DFT results

According to transition-state theory on HSE06-D3(BJ)//r2SCAN+rVV10, MoOCl4 adsorbed on a full inhibitor layer of ethanol (bound by EtOH + OH* → C2H5O* + H2O; 3.4 per nm²), less one molecule per cell, on amorphous SiO2 with 4.1 OH per nm² (1.45 nm² cell, gas at 10 Pa) (remark: not checked against measurements; one patch of a glass that a learned potential made; the slab has a lower form; with estimated vibrations) has a log10 of the fractional coverage of physisorbed or chemisorbed intact molecules in equilibrium with the gas at 400 °C, not counting reactions of -6.2.